gaseous NbHEt4 (name: tetraethylhydridoniobium) was studied in G0W0@ωB97X-D3(BJ)//ωB97X-D3(BJ) (remark: not checked against measurements), where its binding energy of occupied level 13, counted from the highest, with levels of like energy grouped equals 15.5 eV, its binding energy of occupied level 14, counted from the highest, with levels of like energy grouped equals 19.5 eV, its binding energy of occupied level 15, counted from the highest, with levels of like energy grouped equals 19.8 eV, its binding energy of occupied level 16, counted from the highest, with levels of like energy grouped equals 23.4 eV and its binding energy of occupied level 17, counted from the highest, with levels of like energy grouped equals 24.0 eV.
gaseous Ir(MeCp)(CO) (name: carbonyl(methylcyclopentadienyl)iridium) was studied in G0W0@ωB97X-D3(BJ)//ωB97X-D3(BJ) (remark: not checked against measurements; a ground state's spin is unsure), where its binding energy of occupied level 13, counted from the highest, with levels of like energy grouped equals 13.3 eV, its binding energy of occupied level 14, counted from the highest, with levels of like energy grouped equals 13.6 eV, its binding energy of occupied level 15, counted from the highest, with levels of like energy grouped equals 14.1 eV, its binding energy of occupied level 16, counted from the highest, with levels of like energy grouped equals 14.3 eV, its binding energy of occupied level 17, counted from the highest, with levels of like energy grouped equals 14.9 eV and its binding energy of occupied level 18, counted from the highest, with levels of like energy grouped equals 14.9 eV.